First-principles data

formula	system	method	remark	result
non-crystalline In-Zn oxide of metal composition In:Zn = 5:1	In atom (bonded to 6 O at 2.07 to 2.50 Å), defect-free, quenched sample 2	HSE06 on r²SCAN geometries	such values missed their lab check, which had only other elements; a learned potential made the glass; the sign means little, as η is near 1	QCC C_Q for In-115 244 MHz
amorphous mixed oxide of indium, gallium and zinc in the atomic proportions 4:2:3	In atom (bonded to 5 O and 1 H; to 6 O without the defect; 1.92 Å from the defect) at an O vacancy holding one H (charge +1; as H on metal; the missing O was bonded to 2 In and 1 Ga; nearest metals Ga at 1.6 Å, In at 2.1 Å, In at 2.9 Å, In at 3.1 Å and Ga at 3.2 Å)	LAK on r²SCAN geometries	such values missed their lab check, which had only other elements; a learned potential made the glass	QCC C_Q for In-115 -258 MHz
amorphous mixed oxide of indium, gallium and zinc in the atomic proportions 10:1:1	In atom (bonded to 6 O; 3.54 Å from the defect) at an O vacancy holding one H (charge +1; as H on metal; the missing O was bonded to 4 In; nearest metals In at 2.1 Å, In at 2.2 Å, In at 2.3 Å, In at 2.6 Å and In at 3.5 Å)	HSE06 on r²SCAN geometries	such values missed their lab check, which had only other elements; a learned potential made the glass	QCC C_Q for In-115 -151 MHz
amorphous mixed oxide of indium, gallium and zinc in the atomic proportions 1:3:2	In atom (bonded to 5 O at 2.02 to 2.27 Å), defect-free, quenched sample 5	LAK on r²SCAN geometries	such values missed their lab check, which had only other elements; a learned potential made the glass	QCC C_Q for In-115 -322 MHz
a-InGaZnO4 (cooling rate 270 K/ps)	In atom (bonded to 6 O at 2.02 to 2.45 Å), defect-free, quenched sample 3	LAK on r²SCAN geometries	such values missed their lab check, which had only other elements; a learned potential made the glass	QCC C_Q for In-115 353 MHz
amorphous mixed oxide of indium, gallium and zinc in the atomic proportions 2:1:2	In atom (bonded to 6 O at 2.08 to 2.34 Å), defect-free, quenched sample 2	r²SCAN	such values missed their lab check, which had only other elements; a learned potential made the glass	QCC C_Q for In-115 202 MHz; asymmetry ηQ of the quadrupole coupling tensor 0.30
amorphous In-Ga-Zn oxide (In:Ga:Zn = 5:1:3)	In atom (with a share of the trapped electrons; neighbours O at 2.15, 2.16, 2.35 and 2.35 Å; nearest metal Zn at 2.96 Å; 1.63 Å from the defect) at an O vacancy holding one H (charge -1; as H on metal; the missing O was bonded to 1 Ga and 2 Zn; nearest metals In at 1.6 Å, In at 1.8 Å, Zn at 1.9 Å, Zn at 3.5 Å and In at 3.6 Å)	r²SCAN	such values missed their lab check, which had only other elements; a learned potential made the glass; it may ionize in a larger cell; metals trap two of the electrons, and in HSE06 such forms are almost never as stable as charge +1	QCC C_Q for In-115 155 MHz; asymmetry ηQ of the quadrupole coupling tensor 0.39
amorphous mixed oxide of indium, gallium and zinc in the atomic proportions 2:1:3	In atom (with a share of the trapped electrons; neighbours O at 2.16, 2.17, 2.23, 2.28 and 2.31 Å; nearest metal Ga at 2.87 Å; 2.14 Å from the defect) at an O vacancy (charge 0; the missing O was bonded to 2 In, 1 Ga and 1 Zn; nearest metals Ga at 1.7 Å, In at 2.1 Å, In at 2.4 Å, Zn at 2.7 Å and Zn at 2.9 Å)	HSE06 on r²SCAN geometries	such values missed their lab check, which had only other elements; a learned potential made the glass; it may ionize in a larger cell	QCC C_Q for In-115 233 MHz; asymmetry ηQ of the quadrupole coupling tensor 0.25
amorphous In-Ga oxide (In:Ga = 1:1)	In atom (neighbours O at 2.09, 2.14, 2.14, 2.18 and 2.24 Å; nearest metal In at 3.05 Å; 2.13 Å from the defect) at an O vacancy (charge +2; the missing O was bonded to 2 In and 1 Ga; nearest metals In at 2.1 Å, Ga at 2.5 Å, In at 2.6 Å, In at 3.2 Å and In at 3.3 Å)	r²SCAN	such values missed their lab check, which had only other elements; a learned potential made the glass; includes a lasting rearrangement of the glass	QCC C_Q for In-115 242 MHz; asymmetry ηQ of the quadrupole coupling tensor 0.20
amorphous In-Ga-Zn oxide (In:Ga:Zn = 5:1:6)	In atom (bonded to 7 O; 3.91 Å from the defect) at an O vacancy holding two H (charge +2; as one H on metal and a hydroxyl; the missing O was bonded to 1 In and 3 Zn; nearest metals Zn at 1.8 Å, In at 2.0 Å, Zn at 2.4 Å, Zn at 2.4 Å and In at 3.6 Å)	r²SCAN	such values missed their lab check, which had only other elements; a learned potential made the glass; includes a lasting rearrangement of the glass	QCC C_Q for In-115 183 MHz; asymmetry ηQ of the quadrupole coupling tensor 0.39
amorphous mixed oxide of indium, gallium and zinc in the atomic proportions 1:2:1	In atom (bonded to 5 O at 2.06 to 2.53 Å), defect-free, quenched sample 2	HSE06 on r²SCAN geometries	such values missed their lab check, which had only other elements; a learned potential made the glass	QCC C_Q for In-115 -224 MHz
non-crystalline In-Zn oxide of metal composition In:Zn = 1:3	In atom (bonded to 4 O; to 6 O without the defect; 2.65 Å from the defect) at an O vacancy (charge +2; the missing O was bonded to 2 In and 2 Zn; nearest metals In at 2.1 Å, Zn at 2.6 Å, Zn at 2.6 Å, In at 2.7 Å and Zn at 3.2 Å)	LAK on r²SCAN geometries	such values missed their lab check, which had only other elements; a learned potential made the glass; includes a lasting rearrangement of the glass	QCC C_Q for In-115 132 MHz
amorphous In-Ga-Zn oxide (In:Ga:Zn = 2:3:1)	In atom (bonded to 6 O; 3.97 Å from the defect) at an O vacancy holding one H (charge -1; as H on metal; the missing O was bonded to 2 In, 1 Ga and 1 Zn; nearest metals In at 1.5 Å, In at 1.8 Å, In at 2.6 Å, In at 2.8 Å and Ga at 3.4 Å)	r²SCAN	such values missed their lab check, which had only other elements; a learned potential made the glass; metals trap two of the electrons, and in HSE06 such forms are almost never as stable as charge +1	QCC C_Q for In-115 234 MHz; asymmetry ηQ of the quadrupole coupling tensor 0.80
amorphous mixed oxide of indium, gallium and zinc in the atomic proportions 3:2:1	In atom (bonded to 5 O; to 6 O without the defect; 3.33 Å from the defect) at interstitial H (charge -1; as a hydroxyl; nearest metals Zn at 2.5 Å, Ga at 2.5 Å, In at 2.7 Å, In at 2.8 Å and Ga at 3.0 Å)	LAK on r²SCAN geometries	such values missed their lab check, which had only other elements; a learned potential made the glass; metals trap two of the electrons, and in HSE06 such forms are almost never as stable as charge +1	QCC C_Q for In-115 331 MHz
non-crystalline In-Ga oxide of metal composition In:Ga = 3:1	In atom (bonded to 4 O; to 6 O without the defect; 2.39 Å from the defect) at an O vacancy (charge +2; the missing O was bonded to 3 In and 1 Ga; nearest metals In at 2.4 Å, In at 2.4 Å, In at 2.7 Å, Ga at 3.0 Å and Ga at 3.5 Å)	LAK on r²SCAN geometries	such values missed their lab check, which had only other elements; a learned potential made the glass; includes a lasting rearrangement of the glass; the sign means little, as η is near 1	QCC C_Q for In-115 -315 MHz
amorphous mixed oxide of indium, gallium and zinc in the atomic proportions 1:1:2	In atom (bonded to 6 O; 3.52 Å from the defect) at an O vacancy holding one H (charge -1; as H on metal; the missing O was bonded to 2 In and 2 Zn; nearest metals Zn at 1.6 Å, In at 1.9 Å, Zn at 2.3 Å, In at 2.8 Å and Zn at 3.5 Å)	HSE06 on r²SCAN geometries	such values missed their lab check, which had only other elements; a learned potential made the glass; metals trap two of the electrons, and in HSE06 such forms are almost never as stable as charge +1; the sign means little, as η is near 1	QCC C_Q for In-115 -179 MHz